First-principles data

formula	space group	case	theory	result	measured
Ti3WC4	P4/mmm	-	DFT (r2SCAN)	density 7.68 g/cm³; cohesive energy 7.30 eV/atom; states at Fermi level 0.324 per eV per atom	-
cubic MgIn<sub>3</sub>	No. 221	-	DFT (r2SCAN)	density 6.29 g/cm³; energy above competing phases 17 meV/atom; states at Fermi level 0.32 per eV per atom	-
tetragonal germania	No. 122	-	DFT (r2SCAN)	density 3.62 g/cm³; energy above competing phases 73 meV/atom; cohesive energy 4.93 eV/atom	GeO2 (phase not stated): cohesive energy 5.01 eV per atom (heats of formation); GeO2 (tetragonal, P42/mnm): density 6.24 g/cm³
MgIn2	I41/amd	-	DFT (r2SCAN)	density 5.91 g/cm³; energy above competing phases 18 meV/atom; cohesive energy 2.26 eV/atom; states at Fermi level 0.38 per eV per atom	-
trigonal Sn<sub>2</sub>AsI<sub>2</sub>	No. 164	-	r2SCAN+rVV10	density 5.84 g/cm³; energy above competing phases 80 meV/atom; cohesive energy 2.85 eV/atom; states at Fermi level 0.47 per eV per atom	-
cubic SrOsO<sub>3</sub>	No. 221	-	DFT (r2SCAN)	density 8.71 g/cm³; energy above competing phases 101 meV/atom; cohesive energy 5.59 eV/atom; states at Fermi level 0.18 per eV per atom	-
Sc6Rh30Ge19	P-6	no spin	DFT (r2SCAN)	density 9.35 g/cm³; cohesive energy 5.47 eV/atom; states at Fermi level 0.357 per eV per atom	-
monoclinic CsHfF<sub>5</sub>	No. 12	-	DFT (r2SCAN)	density 5.30 g/cm³; energy above competing phases 76 meV/atom	-
tetragonal Cu<sub>3</sub>Cd<sub>4</sub>Ga	No. 140	-	DFT (r2SCAN)	density 8.84 g/cm³; energy above competing phases 109 meV/atom; cohesive energy 2.30 eV/atom; states at Fermi level 0.27 per eV per atom	-
monoclinic Zn<sub>5</sub>N<sub>2</sub>Te<sub>2</sub>	No. 5	-	DFT (r2SCAN)	density 5.02 g/cm³; cohesive energy 2.59 eV/atom	-
hexagonal CaRhZnH	No. 187	-	DFT-PBEsol	density 5.79 g/cm³; states at Fermi level 0.28 per eV per atom	-
hexagonal HfAuAl	No. 187	-	DFT (r2SCAN)	density 12.27 g/cm³; energy above competing phases 27 meV/atom; cohesive energy 5.07 eV/atom; states at Fermi level 0.24 per eV per atom	-
tetragonal Pd<sub>2</sub>SBr<sub>2</sub>	No. 141	-	r2SCAN+rVV10	density 4.70 g/cm³; energy above competing phases 62 meV/atom; cohesive energy 3.35 eV/atom	-
LuPO4	I-42m	-	DFT (r2SCAN)	density 6.59 g/cm³; cohesive energy 6.34 eV/atom	LuPO4 (I41/amd): density 6.53 g/cm³
LiYZn4	Cmmm	-	DFT-PBEsol	density 6.07 g/cm³; states at Fermi level 0.42 per eV per atom	-
rhombohedral strontium orthoborate	No. 167	-	DFT (r2SCAN)	density 4.26 g/cm³; energy above competing phases -80 meV/atom; cohesive energy 6.26 eV/atom	-
Ca2ZnSi2O7	P-421m	-	DFT (r2SCAN)	density 3.42 g/cm³; energy above competing phases 8 meV/atom; cohesive energy 5.90 eV/atom	density 3.4 g/cm³ (hardystonite, natural mineral, from specific gravity)
Ba3HfSiSe7	P63	-	r2SCAN+rVV10	density 5.25 g/cm³; energy above competing phases 34 meV/atom; cohesive energy 4.87 eV/atom	-
monoclinic (NO<sub>2</sub>)ClF<sub>4</sub>	No. 12	-	r2SCAN+D4	density 2.39 g/cm³; energy above competing phases 8 meV/atom	-
rhombohedral cesium germanium tribromide	No. 160	-	r2SCAN+rVV10	density 4.24 g/cm³; energy above competing phases -28 meV/atom; cohesive energy 3.10 eV/atom	-
YThB2N2	C2/m	-	DFT (r2SCAN)	density 8.09 g/cm³; energy above competing phases 33 meV/atom; cohesive energy 6.71 eV/atom; states at Fermi level 0.17 per eV per atom	-
rhombohedral LaTh<sub>2</sub>Ni<sub>2</sub>	No. 166	-	DFT (r2SCAN)	density 8.93 g/cm³; cohesive energy 5.19 eV/atom	-
orthorhombic Sc<sub>3</sub>FeC<sub>4</sub>	No. 71	-	DFT (r2SCAN)	density 4.42 g/cm³; energy above competing phases -17 meV/atom; cohesive energy 6.40 eV/atom; states at Fermi level 0.25 per eV per atom	-
LiSc2Ga	Fm-3m	-	DFT (r2SCAN)	density 3.62 g/cm³; cohesive energy 3.49 eV/atom; states at Fermi level 0.66 per eV per atom	-